Calculated properties

[r²SCAN] tetragonal La2Ni5C3 [P4/mbm], (110) facet, top layer C, then La2C2: electron work function = 2.68 eV
[r²SCAN with HSE06 band edges] monoclinic bismuth titanate, N_O, 2a (0.36, 0.48, 1.0): no. of unpaired electrons for defect charge +3 = 0.00, no. of unpaired electrons for defect charge +2 = 1, no. of unpaired electrons for defect charge +1 = 0.00, no. of unpaired electrons for defect charge -1 = 0.00
[r²SCAN with HSE06 band edges] Sr(NO3)2 [Pa-3], Na on Sr's site (remark: further charges may be stable): no-phonon line energy for electron trapping by the defect in charge state 0 = 3.64 eV, Franck–Condon shift for electron capture at charge 0 = 0.93 eV, mean phonon energy ħω for electron capture at q = 0 = 76 meV, classical nonradiative multiphonon (NMP) barrier for electron capture in charge state 0 = 1.99 eV, peak emission energy Eem for electron capture at charge 0 (if radiative) = 2.72 eV, emission bandwidth at room temperature for electron capture by a center of charge 0 = 0.66 eV
[r²SCAN+rVV10 with HSE06 band edges] K2AgAs3Se6 [P21/c], Ba on K's site, site 4e at 0.28 0.63 0.61 (remark: further charges may be stable): no. of unpaired electrons for defect charge +1 = 0.00, no. of unpaired electrons for defect charge 0 = 1
[r²SCAN] monoclinic Zn2WO4 [C2/c]: energy above the hull (EAH) = 92 meV atom⁻¹, cohesive energy of the solid = 4.94 eV/atom, mass density = 6.72 g cm⁻³, formation energy E_f calculated with spin–orbit coupling (SOC) = -1.751 eV/atom
[r²SCAN+rVV10] tetragonal indium bismuthide (InBi) [P4/nmm], (101) facet, top layer In, then Bi: tensile surface stress τ averaged over in-plane directions = 0.0 N/m
[r²SCAN+rVV10] triclinic ordered GeSe0.875S0.125 [P-1], (001) facet, top layer 4 Ge, then 4 Se: outward shift δz of outer Ge atoms with respect to mid-slab = -0.04 angstrom
[r²SCAN] ferroelectric orthorhombic hafnium oxide, Sc_Hf-Ta_Hf associate (remark: some electrons of Sc_Hf–Ta_Hf(-6) may be the host's own; Sc_Hf–Ta_Hf(-6) may not be converged): metastable (6-/7-) level relative to the valence band maximum = 5.21 eV